First-principles data

## CrNiP (space group Pnma), (100) surface, ending in Cr over Ni
DFT-r2SCAN results
out-of-plane displacement of outer chromium atoms (positive away from the slab centre): -0.17 Å

## zinc orthoborate (space group P-1, #2), (001) surface, terminated by O over ZnB
DFT-r2SCAN results
out-of-plane displacement of outer oxygen atoms (positive away from the slab centre): -0.28 Å

## hcp silver, (10-10) surface, terminated by Ag over Ag
DFT-r2SCAN results
out-of-plane displacement of outer silver atoms (positive away from the slab centre): -0.07 Å

## Cu2ZrTe3 (copper zirconium telluride) (space group C2/m, #12), (100) surface, terminated by Cu over Te
r2SCAN+rVV10 results
out-of-plane displacement of outer copper atoms (positive away from the slab centre): -0.37 Å

## C22H24CuN4O4 (space group P-1, #2), (111) surface, terminated by a half-occupied layer of H over a half-occupied layer of H and H
r2SCAN+rVV10 results
out-of-plane displacement of outer hydrogen atoms (positive away from the slab centre): 0.10 Å

## Mg4CdS5 (magnesium cadmium sulfide) (space group I-4m2, #119), (100) surface, terminated by Mg4CdS5 over Mg4CdS5
DFT-r2SCAN results
out-of-plane displacement of outer cadmium atoms (positive away from the slab centre): -0.42 Å
out-of-plane displacement of outer magnesium atoms (positive away from the slab centre): -0.36 Å

## LaAsS (space group Pnma), (101) surface, ending in S (out of LaS) over La (out of LaS) and 2 As
DFT-r2SCAN results
out-of-plane displacement of outer sulfur atoms (positive away from the slab centre): -0.11 Å

## DyAsTe (space group Pnma, #62), (001) surface, terminated by Dy over Te
DFT-r2SCAN results
out-of-plane displacement of outer dysprosium atoms (positive away from the slab centre): -0.40 Å

## CeAu4Si2 (cerium gold silicide) (space group Cmmm, #65), (001) surface, terminated by a half-occupied layer of CeAu2 over Au2Si2
DFT-r2SCAN results
out-of-plane displacement of outer cerium atoms (positive away from the slab centre): -0.10 Å
out-of-plane displacement of outer gold atoms (positive away from the slab centre): 0.01 Å

## MgHg3Se4 (space group I-42m), (101) surface, ending in half a plane of Hg over Se and Hg
r2SCAN+rVV10 results
out-of-plane displacement of outer mercury atoms (positive away from the slab centre): -1.17 Å

## K2NaMnO4 (potassium sodium manganese oxide) (space group Fddd, #70), (101) surface, terminated by K over Na
r2SCAN+U results
out-of-plane displacement of outer potassium atoms (positive away from the slab centre): -0.16 Å

## LaNiSb2 (lanthanum nickel antimonide) (space group P4/nmm, #129), (101) surface, terminated by Sb over NiSb
DFT-r2SCAN results
out-of-plane displacement of outer antimony atoms (positive away from the slab centre): 0.16 Å

## Cu2AgPS4 (space group I-42m, #121), (001) surface, terminated by a half-occupied layer of Cu over 2 S
DFT-r2SCAN results
out-of-plane displacement of outer copper atoms (positive away from the slab centre): -1.03 Å

## C8H12Li2N2O13 (space group P2_1/m, #11), (10-1) surface, terminated by O over 2 H
r2SCAN+rVV10 results
out-of-plane displacement of outer oxygen atoms (positive away from the slab centre): -0.44 Å

## MgZnMnF6 (space group P-31c), (10-12) surface, ending in 2 F over 2 F and MgZn
r2SCAN+U results
out-of-plane displacement of outer fluorine atoms (positive away from the slab centre): -0.04 Å

## FeInAs2O8 (space group I-4m2, #119), (100) surface, terminated by 2 O over FeInAs2O4
r2SCAN+U results
out-of-plane displacement of outer oxygen atoms (positive away from the slab centre): -0.01 Å

## rock-salt cesium fluoride (space group Fm-3m, #225), (110) surface, terminated by a half-occupied layer of CsF over CsF
DFT-r2SCAN results
out-of-plane displacement of outer cesium atoms (positive away from the slab centre): -0.12 Å
out-of-plane displacement of outer fluorine atoms (positive away from the slab centre): -0.26 Å

## Sc8C2N3 (space group C2/m, #12), (001) surface, terminated by a half-occupied layer of N over 3 Sc
DFT-r2SCAN results
out-of-plane displacement of outer nitrogen atoms (positive away from the slab centre): -0.41 Å

## La4Cu6MnS10 (lanthanum copper manganese sulfide) (space group P-1, #2), (1-13) surface, terminated by a half-occupied layer of S over a half-occupied layer of S and La
DFT-r2SCAN results
out-of-plane displacement of outer sulfur atoms (positive away from the slab centre): -0.08 Å

## gadolinium aluminate perovskite, (100) surface, terminated by 2 O over Gd, Al2O2, Gd, 2 O, 2 O, Gd and Al2O
DFT-r2SCAN results
out-of-plane displacement of outer oxygen atoms (positive away from the slab centre): -0.20 Å

## NaNdSe2 (sodium neodymium selenide) (space group R-3m, #166), (10-11) surface, terminated by a half-occupied layer of Na over Se
r2SCAN+rVV10 results
out-of-plane displacement of outer sodium atoms (positive away from the slab centre): -0.32 Å

## HfZrN2 (space group R-3m), (0001) surface, ending in half a plane of Hf over N
DFT-r2SCAN results
out-of-plane displacement of outer hafnium atoms (positive away from the slab centre): -0.23 Å

## intermetallic Nd2Zn5Sn (space group Cmcm, #63), (100) surface, terminated by Nd2Zn5Sn over Nd2Zn5Sn
DFT-r2SCAN results
out-of-plane displacement of outer tin atoms (positive away from the slab centre): 0.05 Å

## BaSm2CoO5 (barium samarium cobalt oxide) (space group Immm, #71), (100) surface, terminated by BaSm2CoO5 over BaSm2CoO5
r2SCAN+U results
out-of-plane displacement of outer samarium atoms (positive away from the slab centre): -0.11 Å
out-of-plane displacement of outer cobalt atoms (positive away from the slab centre): 0.01 Å
out-of-plane displacement of outer barium atoms (positive away from the slab centre): -0.39 Å